Calculated properties

triclinic BaMg₂(BO₃)₂ in P1̄
functional: r2SCAN meta-GGA
effective electron mass at 29° to the [11̄1̄] direction: 0.44 m_0
effective electron mass at 22° to the [011̄] direction: 0.51 m_0
effective electron mass at 7° to the [111] direction: 0.65 m_0

orthorhombic Zn₂InPN₄ in Pmn2₁
functional: r2SCAN meta-GGA
electron effective mass along a: 0.24 m_0
electron m* (∥ c): 0.28 m_0
electron mass parallel to the b-axis: 0.31 m_0

tetragonal CuAg₈ in I4/mmm
functional: r2SCAN meta-GGA
K_0: 107 GPa

cubic FeRuIrGe in F4̄3m
functional: r2SCAN meta-GGA
μ_0M: 0.99 T
Fermi-level spin polarization: -62 %

CsY5Te8 in C2/m
functional: r2SCAN+rVV10
avg. Bader vol. (Cs): 43.4 Å³
avg. Bader vol. (Y): 16.4 Å³
avg. Bader vol. (Te): 48.4 Å³

orthorhombic Y₆RuZn₅ in Cmmm
functional: r2SCAN meta-GGA
average Bader charge of Y: 1.49 e
average Bader charge of Ru: -2.25 e
average Bader charge of Zn: -1.33 e

rhombohedral Zr₂CuAl₃ in R3̄m
functional: r2SCAN meta-GGA
Cu–Al nearest-neighbor distance: 2.58 angstrom
Zr–Al nearest-neighbor distance: 3.03 angstrom

hexagonal DyRh₃Si₂ in P6/mmm
functional: r2SCAN meta-GGA
C11: 332 GPa
C12: 87.9 GPa
C13: 129 GPa
C33: 394 GPa
C44: 99.5 GPa